{"compound": "CaSbO3", "space_group": "R-3", "method": "DFT-PBEsol", "real refractive index (193 nm)": 2.084, "k (193 nm)": 1.081, "directionally averaged long-wavelength refractive index": 2.399}
{"compound": "Hf2N2Se", "space_group": "Immm", "method": "DFT-PBEsol", "remark": "doubtful: two programs disagree under PBEsol", "real refractive index (193 nm)": 2.196}
{"compound": "Pb3MgSe2Te2", "space_group": "Cmm2", "method": "mBJ", "remark": "doubtful", "real refractive index (193 nm)": 1.363}
{"compound": "Cu2Pd3Mg", "space_group": "P-3m1", "method": "DFT-r2SCAN", "remark": "doubtful: two programs disagree under PBEsol", "real refractive index (193 nm)": 0.993}
{"compound": "HfS5", "space_group": "Cmcm", "method": "r2SCAN+D3(BJ)", "real refractive index (193 nm)": 2.261, "k (193 nm)": 1.818}
{"compound": "Cu3Ti2", "space_group": "P4/nmm", "method": "DFT-PBEsol", "real refractive index (193 nm)": 1.043, "k (193 nm)": 2.351}
{"compound": "MgZnSiAl2", "space_group": "I4mm", "system": "+1% uniaxial strain along [110]", "method": "DFT-PBEsol", "remark": "doubtful", "real refractive index (193 nm)": 0.296}
{"compound": "AlLiTl2H6", "space_group": "Fm-3m", "method": "DFT-PBEsol", "real refractive index (193 nm)": 0.983, "k (193 nm)": 2.127, "directionally averaged long-wavelength refractive index": 2.814, "extraordinary minus ordinary refractive index": 0.000}
{"compound": "Cu3Pt", "space_group": "Pmm2", "method": "DFT-r2SCAN", "remark": "doubtful: two programs disagree under PBEsol", "real refractive index (193 nm)": 1.303}
{"compound": "NiAu2", "space_group": "Cmcm", "method": "DFT-r2SCAN", "remark": "doubtful: two programs disagree under PBEsol", "real refractive index (193 nm)": 1.466}
{"compound": "Pt4Sr2Si3", "space_group": "I-4m2", "method": "r2SCAN-L", "real refractive index (193 nm)": 1.428, "k (193 nm)": 1.497}
{"compound": "SnC6Si", "space_group": "Amm2", "method": "rSCAN", "real refractive index (193 nm)": 1.002, "k (193 nm)": 0.947}
{"compound": "SnAg3Pt4", "space_group": "I4/mmm", "system": "ε_biax = +2.4% in the (110) plane", "method": "DFT-r2SCAN", "remark": "doubtful: two programs disagree under PBEsol", "real refractive index (193 nm)": 1.444}
{"compound": "PtBaK2O4", "space_group": "I-4m2", "system": "ε_biax = +2% in the (001) plane", "method": "DFT-r2SCAN", "real refractive index (193 nm)": 2.424, "k (193 nm)": 0.721}
{"compound": "Ag5TaMg4", "space_group": "P4/mmm", "method": "DFT-PBEsol", "remark": "doubtful: two programs disagree under PBEsol", "real refractive index (193 nm)": 0.998}
{"compound": "GaAl2N2As", "space_group": "I4mm", "method": "DFT-PBEsol", "real refractive index (193 nm)": 1.996, "k (193 nm)": 2.066}
{"compound": "SbInO3", "space_group": "Cm", "method": "DFT-PBEsol", "remark": "doubtful: it relaxed to a cell whose proportions differ from the given one's by over 8%", "real refractive index (193 nm)": 1.739, "k (193 nm)": 1.347, "directionally averaged long-wavelength refractive index": 2.119}
{"compound": "In3B3PSb5", "space_group": "Pmm2", "method": "DFT-r2SCAN", "remark": "doubtful", "real refractive index (193 nm)": 0.713}
{"compound": "BiAuO2", "space_group": "P63/mmc", "method": "DFT-HSE06", "remark": "doubtful: differences from other cells or methods may come from unequal k-meshes, smearings or other settings", "real refractive index (193 nm)": 2.375, "k (193 nm)": 1.582}
{"compound": "InAu3Sb2", "space_group": "Cmcm", "method": "DFT-PBEsol", "remark": "doubtful: two programs disagree under PBEsol", "real refractive index (193 nm)": 0.960}
{"compound": "Pt3NiSi8", "space_group": "Pm-3m", "system": "ε_biax = +1.2% in the (110) plane", "method": "DFT-PBEsol", "remark": "doubtful: two programs disagree under PBEsol", "real refractive index (193 nm)": 1.940}
{"compound": "Zn3BeTeS3", "space_group": "Amm2", "method": "DFT-PBEsol", "real refractive index (193 nm)": 2.145, "k (193 nm)": 2.397, "directionally averaged long-wavelength refractive index": 2.571}
{"compound": "HfCa2GeO6", "space_group": "I4/m", "method": "DFT-PBEsol", "remark": "doubtful: two programs disagree under PBEsol", "real refractive index (193 nm)": 2.531, "k (193 nm)": 1.219}
{"compound": "Hf3SnPb2O9", "space_group": "Cmmm", "method": "DFT-r2SCAN", "remark": "doubtful: two programs disagree under PBEsol", "real refractive index (193 nm)": 2.407}
{"compound": "Mg3CdTe4", "space_group": "Pmm2", "method": "DFT-PBEsol", "real refractive index (193 nm)": 1.337, "k (193 nm)": 2.365, "directionally averaged long-wavelength refractive index": 2.495}
{"compound": "potassium hexabromotitanate", "space_group": "I4/m", "method": "DFT-PBEsol", "real refractive index (193 nm)": 1.825, "k (193 nm)": 0.369, "directionally averaged long-wavelength refractive index": 2.110}
{"compound": "Lu2Mg2O5", "space_group": "P63/mmc", "method": "DFT-PBEsol", "real refractive index (193 nm)": 2.360, "k (193 nm)": 0.819, "directionally averaged long-wavelength refractive index": 1.931, "extraordinary minus ordinary refractive index": -0.089}
{"compound": "RbMgIrCl6", "space_group": "P312", "method": "DFT-PBEsol", "real refractive index (193 nm)": 1.693, "k (193 nm)": 0.932, "directionally averaged long-wavelength refractive index": 1.749, "extraordinary minus ordinary refractive index": -0.172}
{"compound": "CsCl-type RhMn", "method": "DFT-PBEsol", "real refractive index (193 nm)": 0.875}
{"compound": "Mo2RuCo3", "space_group": "R-3m", "method": "DFT-r2SCAN", "real refractive index (193 nm)": 0.908, "k (193 nm)": 2.611}
{"compound": "GaZn2Au", "space_group": "P4/mmm", "method": "DFT-r2SCAN", "remark": "doubtful: two programs disagree under PBEsol", "real refractive index (193 nm)": 0.704}
{"compound": "Cu5Ta", "space_group": "P4/mmm", "method": "DFT-PBEsol", "remark": "doubtful: two programs disagree under PBEsol", "real refractive index (193 nm)": 1.373}